Computed values

centrosymmetric orthorhombic (Pbcn) Hf0.75Zr0.25O2 with Mg dopants on 6.25% of the metal sites and dopant-compensating vacancies on 3.12% of the O sites (fully relaxed Hf23Zr7Mg2O62 supercell, one special quasi-random structure) was studied in r²SCAN (remark: not checked against measurements), where its computed electronic band gap (counting any defect levels) equals 4.35 eV.

Ca+Si co-substituted Al0.75Sc0.25N in the zinc blende structure (cation site fractions: Ca 4.17%, Si 4.17%) (fully relaxed Al32Sc12Si2Ca2N48 supercell, one special quasi-random structure) was studied in r²SCAN (remark: the same calculation in HSE06 missed its lab check), where its computed electronic band gap (counting any defect levels) equals 2.85 eV.

Within HSE, magnesium-doped Hf0.25Zr0.75O2 in the polar Pca2_1 phase, Mg on 3.12% of cation sites with compensating V_O on 1.56% of O sites (fully relaxed Zr24Hf7MgO63 supercell, one special quasi-random structure) (remark: not checked against measurements) is found to have a computed electronic band gap (counting any defect levels) of 5.23 eV.

Al,Mo:Hf0.5Zr0.5O2, orthorhombic Pbcn, 12.5% Al + 6.25% Mo on cation sites (fully relaxed Hf13Zr13Al4Mo2O64 supercell, one special quasi-random structure) was studied in r²SCAN (remark: not checked against measurements), where its computed electronic band gap (counting any defect levels) equals 2.26 eV.